Formula; Symmetry; Case; Functional; Remark; Formation energy E_f [eV]
ZrTi3Au4; P4mm; neutral Ti vacancy (next to 6 Au, 6 Ti and 2 Zr), 32-atom cell, from the pure elements; r2SCAN; -; 2.74
tetragonal KLi2F3; I4/mmm; neutral lithium-site vacancy (V_Li), 54-atom supercell, elemental reference states; WC; doubtful: it includes the strain energy of another functional's geometry; 6.44
Ti2Ni9Sb; P4/mmm; neutral Ni vacancy (site 2 of 4), 48-atom cell, from the pure elements; PET-OMat-S (machine-learned potential); -; 2.01
monoclinic ordered GaAs0.4Sb0.6; Cm; neutral gallium-site vacancy (V_Ga) (site 2 of 5), 30-atom supercell, elemental reference states; LDA; doubtful: it includes the strain energy of another functional's geometry; 2.91
YRh2Sn; P63/mmc; neutral Y vacancy, 32-atom cell, from the pure elements; HSE06; doubtful: it includes the strain energy of another functional's geometry; 4.88
orthorhombic Pd4Ge; Cmmm; neutral hydrogen in an interstitial position (H_i), Ge-rich environment, 30 atoms per supercell; PBEsol; -; -0.34
trigonal ordered Cd0.25Zn0.75S0.5Te0.5; P3m1; neutral cadmium-site vacancy (V_Cd), 32-atom supercell, elemental reference states; LDA; doubtful; 2.69
MgCdZn2O4; I-4; neutral Zn vacancy (site 1 of 2), 32-atom cell, from the pure elements; SevenNet-0 (machine-learned potential); -; 5.25
orthorhombic Au5Ag3In6Sn2; Pmm2; neutral tin-site vacancy (V_Sn) (next to 1 Ag and 6 Au), 32-atom supercell, elemental reference states; LDA; doubtful: it includes the strain energy of another functional's geometry; 1.89
cubic RuSe2; -; neutral ruthenium-site vacancy (V_Ru), Se-rich environment, 24 atoms per supercell; LDA; doubtful: it includes the strain energy of another functional's geometry; 1.18
cubic Cs2SiH6; Fm-3m; neutral cesium-site vacancy (V_Cs), 36-atom supercell, elemental reference states; HSE06; doubtful: it includes the strain energy of another functional's geometry; 4.07
tetragonal LiO; P42/mnm; neutral lithium-site vacancy (V_Li), Li-rich environment, 32 atoms per supercell; HSE06; doubtful: it includes the strain energy of another functional's geometry; 4.02
triclinic Pt2Pd4GeSi2; P1; neutral silicon-site vacancy (V_Si) (site 2 of 2), 27-atom supercell, elemental reference states; PET-OMat-S (machine-learned potential); -; 2.51
monoclinic SrTiF5; C2/c; neutral titanium-site vacancy (V_Ti), 28-atom supercell, elemental reference states; SevenNet-l3i5 (machine-learned potential); -; 3.18
In2AlP3; Pm; neutral P interstitial, 24-atom cell, from the pure elements; r2SCAN; -; 3.05
MnCu2Al Heusler alloy; Fm-3m; neutral Cu-on-Mn antisite, 32-atom cell, from the pure elements; PBEsol; -; -0.01
rhombohedral Na4BaAs2; R-3m; neutral sodium-site vacancy (V_Na) (11-fold site), 28-atom supercell, elemental reference states; HSE06; doubtful: it includes the strain energy of another functional's geometry; 1.30
rhombohedral SrPt3; R-3m; neutral strontium-site vacancy (V_Sr) (20-fold site), Pt-rich environment, 36 atoms per supercell; r²SCAN+D3(BJ)-ATM; -; 1.48
rhombohedral ordered Cs1.5Li1.5As; R-3m; neutral lithium-site vacancy (V_Li), 32-atom supercell, elemental reference states; PBEsol+D3(BJ); doubtful: it includes the strain energy of another functional's geometry; 1.89
rhombohedral Zr2ZnGa3; R-3m; neutral oxygen in an interstitial position (O_i), 24-atom supercell, elemental reference states; HSE06; doubtful: it includes the strain energy of another functional's geometry; -1.49
orthorhombic Ti3NTe; Cmcm; neutral titanium-site vacancy (V_Ti) (site 1 of 2), 30-atom supercell, elemental reference states; HSE06; doubtful: it includes the strain energy of another functional's geometry; 2.21
TaFePt2; P4/mmm; neutral Pt-on-Fe antisite, 32-atom cell, from the pure elements; SevenNet-l3i5 (machine-learned potential); -; -0.72
GaAl7N4P4; Cm; neutral Ga-on-Al antisite (site 1 of 7), 48-atom cell, from the pure elements; PBEsol; -; 1.46
tetragonal Cs3CdBr5; I4/mcm; neutral cesium-site vacancy (V_Cs) (11-fold site), 36-atom supercell, elemental reference states; PET-OMat-S (machine-learned potential); -; 3.69